First-principles data

r²SCAN+rVV10 predicts that BaMgSnSb2 (barium magnesium tin antimonide) (Cmc21) has a mean Bader basin volume (Ba) of 30.3 Å³, a mean Bader basin volume (Mg) of 8.0 Å³, a mean Bader basin volume (Sn) of 28.8 Å³ and a mean Bader basin volume (Sb) of 48.6 Å³.
r2SCAN meta-GGA gives La2Pt4GeAs3 (P-4m2) a plasma frequency of 3.87 eV, a rms Fermi velocity of 5.50 ×10⁵ m/s, a resistivity times mean free path of 19.3 ×10⁻¹⁶ Ω m², a lowest plasma frequency of 2.80 eV, a highest plasma frequency of 4.31 eV and a resistivity times mean free path along best axis of 15.8 ×10⁻¹⁶ Ω m².
r2SCAN meta-GGA predicts that Hf2Co3Ga intermetallic (P63/mmc) has a states at the Fermi level per eV per atom of its element (Hf 5d) of 0.38, a states at the Fermi level per eV per atom of its element (Co 3d) of 0.45, a states at the Fermi level per eV per atom of its element (Ga 4s) of 0.006 and a states at the Fermi level per eV per atom of its element (Ga 4p) of 0.17.
r2SCAN meta-GGA predicts that Ti4GePN2 (P-6m2) has a field gradient Vzz (N) of 0.00 ×10²¹ V/m².
r2SCAN meta-GGA predicts that Hf4MnCu (P4/mmm) has an electrons outside the atoms per formula unit of 0.31.
r2SCAN meta-GGA predicts that BaTmPuO6 (P-31c) has a volume of 17.3 Å³/atom.
r2SCAN meta-GGA gives La2YPt2 (P4/mbm) an electrons per atom (filled shells, Pt 5d) of 9.0 and a band centre from the Fermi level (filled shells, Pt 5d) of -3.51 eV.
r²SCAN + spin-orbit coupling gives PaHSe2 (R3m) a valence spin splitting of 17 meV and a conduction spin splitting of 97 meV.